Simulation summary

Formula, Case, Method, Remark, Result
baddeleyite (ZrO2), "Nb on the Zr site neighboring a missing Zr atom, charge -3, atom: O with 2 Zr at 1.93 to 2.02 Å, 2.1 Å from the defect", r2SCAN, -, net Bader charge on O in the ground state -1.19 e; Bader charge difference Δq of O (defective minus pristine crystal) 0.11 e
"hydroxylated monoclinic HfO2(-111), with 2.3 terminal OH and 2.3 bridging OH per nm²", "surface O atom (bonded to 2 Hf, and to Zn of the adsorbate; 0.7 Å below the adsorbate-free surface's top heavy atom) beside the adsorbed product of the step O-ZnEt* + H2O → O-Zn(OH)* + C2H6 (earlier: ZnEt2 binds at O-H and loses Et as C2H6), coverage 0.76 per nm²", r2SCAN on r2SCAN+rVV10 geometries, the product may have lower forms, "O Bader charge (ground state) -1.26 e; Bader charge on O in the core-hole state, including the charge of the hole -0.76 e"
low-cristobalite SiO2 (101) facet terminated by single silanols at 4.9/nm², "O atom (in CrHO3; bonded to H and Cr; accepting an H bond from O, donating an H bond to O) of the adsorbed product of the step O-CrO2Cl* + H2O → O-CrO2(OH)* + HCl (earlier: CrO2Cl2 binds at O-H and loses Cl as HCl), coverage 0.61 per nm²", r2SCAN on r2SCAN+rVV10 geometries, "the product may have lower forms; less sure, as electrons probably drifted into a level that the hole pulls down", "Bader charge on O in the core-hole state, including the charge of the hole -0.73 e; adsorbate's uptake of Bader electrons in response to core ionisation (overstates the charge transfer) 0.26"